Calculated properties

formula & system & method & remark & result \\
\hline
non-crystalline InGaZnO₄ & Ga atom (bonded to 4 O; to 5 O without the defect; 2.36 Å from the defect) at an O vacancy (charge 0; the missing O was bonded to 2 In, 1 Ga and 1 Zn; nearest metals In at 2.0 Å, In at 2.1 Å, Ga at 2.4 Å, Zn at 2.4 Å and In at 3.2 Å) & r²SCAN & such values missed their lab check; a learned potential made the glass & ⁷¹Ga QCC (C_Q) -13.4 MHz; asymmetry parameter of the nuclear quadrupole interaction 0.30 \\
non-crystalline Ga₂O₃ & Ga atom (bonded to 4 O; 3.45 Å from the defect) at an O vacancy holding one H (charge +1; as H on metal; the missing O was bonded to 3 Ga; nearest metals Ga at 1.8 Å, Ga at 1.8 Å, Ga at 2.6 Å, Ga at 3.1 Å and Ga at 3.4 Å) & HSE06 on r²SCAN geometries & such values missed their lab check; a learned potential made the glass & ⁷¹Ga QCC (C_Q) 15.9 MHz \\
amorphous 2:3:1 indium-gallium-zinc oxide & Ga atom (bonded to 4 O at 1.81 to 1.90 Å) (the lower in coupling of 2 such), no defects, quench #2 & r²SCAN & such values missed their lab check; a learned potential made the glass & ⁷¹Ga QCC (C_Q) 15.7 MHz; asymmetry parameter of the nuclear quadrupole interaction 0.31 \\
amorphous gallium zinc oxide with an atomic Ga:Zn ratio of 5:1 & Ga atom (bonded to 5 O; 3.33 Å from the defect) at an O vacancy (charge +2; the missing O was bonded to 1 Ga and 2 Zn; nearest metals Ga at 2.3 Å, Zn at 2.9 Å, Ga at 2.9 Å, Zn at 2.9 Å and Ga at 3.3 Å) & HSE06 on r²SCAN geometries & such values missed their lab check; a learned potential made the glass & ⁷¹Ga QCC (C_Q) 14.9 MHz \\
amorphous 1:3:2 indium-gallium-zinc oxide & Ga atom (bonded to 5 O; to 4 O without the defect; 3.51 Å from the defect) at an O vacancy (charge +2; the missing O was bonded to 3 Ga; nearest metals Ga at 1.7 Å, Ga at 1.9 Å, Zn at 3.1 Å, Zn at 3.3 Å and Ga at 3.4 Å) & r²SCAN & such values missed their lab check; a learned potential made the glass; includes a lasting rearrangement of the glass & ⁷¹Ga QCC (C_Q) -11.9 MHz; asymmetry parameter of the nuclear quadrupole interaction 0.75 \\
amorphous 2:2:1 indium-gallium-zinc oxide & Ga atom (bonded to 4 O at 1.81 to 1.88 Å), no defects, quench #3 & HSE06 on r²SCAN geometries & such values missed their lab check; a learned potential made the glass & ⁷¹Ga QCC (C_Q) -22.8 MHz \\
amorphous 2:1:1 indium-gallium-zinc oxide & Ga atom (neighbours O at 1.85, 1.87, 1.89 and 2.08 Å; H at 1.76 Å; nearest metal In at 3.12 Å; 1.76 Å from the defect) at interstitial H (charge -1; as H on metal; nearest metals Ga at 1.8 Å, In at 2.1 Å, Zn at 2.6 Å, Zn at 2.7 Å and In at 3.0 Å) & HSE06 on r²SCAN geometries & such values missed their lab check; a learned potential made the glass; usually not the lowest form at this charge & ⁷¹Ga QCC (C_Q) -12.5 MHz; asymmetry parameter of the nuclear quadrupole interaction 0.69 \\
amorphous 3:2:1 indium-gallium-zinc oxide & Ga atom (bonded to 5 O at 1.80 to 2.06 Å), no defects, quench #2 & r²SCAN with semicore states & such values missed their lab check; a learned potential made the glass & ⁷¹Ga QCC (C_Q) -27.6 MHz \\